formula	space group	system	method	remark	result
Ag8 F48 Mn7 Th1	P1, triclinic	-	r²SCAN+U	-	formation enthalpy -2.21 eV/atom
La4 Mn3 O12	P2₁/c, monoclinic	-	r2SCAN meta-GGA	-	ρ_calc 6.67 g/cm3; decomposition energy (negative if stable) -25 meV per atom; cohesive energy per atom 6.15 eV/atom
Li2 Ni23 O24	P2/m, monoclinic	gap: HSE06, wavelength: 589, thickness: 500	r²SCAN+U with independent particles and HSE06's gap	-	variation of the optical absorption onset with polarisation 0.04 eV; abs. coeff. (589 nm) 0.00 per μm; maximum theoretical power conversion efficiency (PCE) of a solar absorber layer 500 nm thick 0.0 %; ε∞ (IPA) 4.65; νd 25.6
Be1 Se4 Zn3	P4̄3m, cubic	-	r²SCAN+rVV10	-	volume 21.0 Å3/atom
Be2 Mg1 N2	P3̄m1, trigonal	neutral N vacancy (VN)	r2SCAN meta-GGA	-	change in total supercell magnetisation on introducing a vacancy 1 μ_B
As1 B2 P1	Cmmm, orthorhombic	H interstitial defect (Hᵢ)	the study of a defect (r²SCAN, against HSE06's band edges)	-	defect formation enthalpy at mid-gap EF under the growth conditions most favourable to the defect 2.41 eV
Cd1 Cs1 P1 Se2 Th1	Cmc2₁, orthorhombic	-	r²SCAN+rVV10	-	ρ_calc 5.71 g/cm3; cohesive energy per atom 4.21 eV/atom
Mn3FeOs4	Amm2	-	r2SCAN meta-GGA	-	largest atom-resolved magnetic moment 3.17 μ_B; μ0M 0.03 T; absolute spin polarisation at the Fermi level 0.00 %
Fe4 O9 Sb2	P321, trigonal	-	r²SCAN+U	-	compression modulus 37 GPa
Ba9Ge3N10	P63/m	(0001) surface, another cut	r2SCAN meta-GGA	may be polar	surface energy 0.45 J m-2
In10 Mg1 S6 Se10	R3m, rhombohedral	-	DD-r²SCANH with spin-orbit coupling	-	calculated energy gap 1.25 eV
H2 Mg1 O4 Sn1	Pm, monoclinic	-	r²SCAN+rVV10	-	volume 9.9 Å3/atom
As1 Eu1 Li1	Pnma, orthorhombic	-	r2SCAN meta-GGA	-	volume 21.9 Å3/atom
sulvanite copper niobium sulfide	-	-	r2SCAN meta-GGA	-	magnetic moment 0.00 μB/atom
Ga6 Re5 Si6 W1	Pmm2, orthorhombic	-	r2SCAN meta-GGA	-	decomposition energy (negative if stable) 57 meV per atom; cohesive energy per atom 5.29 eV/atom; total DOS at the Fermi energy 0.18 per eV per atom
Hg1 Mn1 O12 Te3	P2/c, monoclinic	-	r²SCAN+U	-	formation enthalpy -1.12 eV/atom
C3 Nb3 Sc1	Pm3̄m, cubic	-	r2SCAN meta-GGA	-	magnetic moment 0.00 μB/atom
As2 Ga4 S3	Cmc2₁, orthorhombic	-	r²SCAN+rVV10	-	magnetic moment 0.00 μB/atom
Mg16 Sn1 Te18	P3, trigonal	-	r²SCAN+rVV10	-	formation enthalpy -0.94 eV/atom
B2 Cr3 (111) surface	Cmmm, orthorhombic	no spin	r2SCAN meta-GGA	-	surface energy 3.04 J m-2
Sr2Al2O5	Pbam	-	r2SCAN meta-GGA	-	volume 11.9 Å3/atom
Ta3RhGe2C	Fd-3m	(111) surface	r2SCAN meta-GGA	-	surface energy 1.94 J m-2
Ga1 O6 Sc3	R3̄, rhombohedral	-	HSE06 hybrid DFT	-	calculated min. direct gap 6.38 eV; ρ_calc 4.40 g/cm3; decomposition energy (negative if stable) 13 meV per atom
HgCd2BeO4	Pmn21	-	r2SCAN meta-GGA	-	formation enthalpy -1.35 eV/atom